First-principles data

We ran r2SCAN meta-GGA on trigonal Al7Si4As7 [#156] and found that its net magnetic moment μ is 0.0 μB/atom.

When orthorhombic CsMg4B3N6 [#71] is calculated with r2SCAN meta-GGA, the net magnetic moment μ is 0.0 μB/atom.